With PBE, we obtain for PdAuPb4 (I422, #97) (remark: doubtful: the cell and its end members may not have kept one structure) an energy of mixing from PdPb2 and AuPb2 in the I4/mcm structure of 9.482 meV/atom.